Compound  Space group  Case  Theory  Remark  Result
MnRuCoGa  F-43m  Ge substituting for Ga, 1 in 8  PET-OMat-S (machine-learned potential)  -  substitution energy -0.15 eV
K2LaO6At  Fm-3m  -  r²SCAN  -  mean electron mass 0.42 electron masses
LiVSe$_2$  R3m  (11-20)-oriented surface, film thickness 16.8 Å  SCAN+rVV10  -  calculated smallest direct gap 0.393 eV
Fe$_2$CoPd$_3$  P4/mmm  (110)-oriented surface, film thickness 7.5 Å  vdW-DF-C09  -  work function 4.55 eV
Y$_4$Ni$_2$InSn$_4$  P-1  point defect V$_{\mathrm{Sn}}$[0] (3-fold site), pure-element reservoirs, 33-atom supercell  r2SCAN+rVV10  -  defect formation energy 3.18 eV
TiTaCo$_2$Al$_4$  Pmm2  -  r²SCAN  -  density of states within about 0.4 eV of the Fermi level 0.458 states/eV per atom
HfZrCN  P4mm  point defect N$_{\mathrm{C}}$[0] (next to 4 Hf and 2 Zr), supercell of 48 atoms  r²SCAN  -  mean outward shift of the defect site's first shell of neighbours 0.016 Å; largest shift of a host atom 0.035 Å
MgAgSn  F-43m  (110)-oriented surface, film thickness 4.6 Å  r²SCAN  doubtful  density of states within about 0.2 eV of the Fermi level 0.536 states/eV per atom
Ag$_3$Te  I4/mmm  -  r2SCAN+D4+SOC  -  density of states within about 0.2 eV of the Fermi level 0.144 states/eV per atom
LaPtAlSi2  I4mm  neutral La vacancy, 45-atom cell  r²SCAN  -  density of states within about 0.4 eV of the Fermi level 0.309 states/eV per atom
Pd4Si  Fdd2  Ge substituting for Si, 25% Ge  HSE  -  density of states within about 0.4 eV of the Fermi level 0.311 states/eV per atom
Li$_3$BrI$_2$  Imm2  -  PET-MAD-S 1.6 (machine-learned potential)  -  bulk modulus 17 GPa
VNi$_5$In  P4/mmm  neutral vanadium-on-nickel antisite (10-fold site), pure-element reservoirs, 28-atom supercell  GGA-PBEsol  -  defect formation energy 1.15 eV
CoSe2  P-3m1  sheet, 1 layer  HSE  -  density of states within about 0.2 eV of the Fermi level 0.315 states/eV per atom
Y$_5$TaNbO$_{12}$  C2  -  r²SCAN  -  density of states within about 0.4 eV of the Fermi level 0.078 states/eV per atom; energy of mixing from Y5Nb2O12 and Y5Ta2O12 in the C2/m structure -2.230 meV/atom
vacancy-ordered double perovskite Rb$_2$HfCl$_6$  -  (111)-oriented surface, film thickness 11.7 Å  GGA-PBEsol  -  ionization potential 6.90 eV